DFT results

Formula	Symmetry	Method	Volume [Å³ per atom]
L10 NiPt	P4/mmm	PET-OMat-S (machine-learned potential)	13.3